Calculated properties

DFT-r2SCAN predicts that the neutral F interstitial (F_i) in BiGaSe3 (P-1, No. 2) (30-site supercell, all Δμ = 0 relative to the elemental phases) (remark: doubtful: it includes the strain energy of another functional's geometry) has a ΔE_f of -2.33 eV. SG4 gives the Sr2Au3Al6(10-10) surface (P-62m, No. 189) (thickness t = 20.6 Å) a vacuum work function of 3.07 eV. DFT-PBEsol predicts that BaAgHgGa3 (P6_3/mmc, No. 194) has a volumetric mass density of 8.277 g/cc, a mean nearest-neighbour distance of 2.895 Å, a cell parameter a of 5.815 Å, a lattice parameter c of 8.975 Å, a mean interatomic distance between silver and its 6 nearest neighbouring atoms of 2.802 Å and a mean interatomic distance between mercury and its 6 nearest neighbouring atoms of 2.802 Å. DFT-r2SCAN gives the CsCuF3(1 0 0) surface (I4/mcm, No. 140) (thickness t = 9.7 Å) a vacuum work function of 5.75 eV.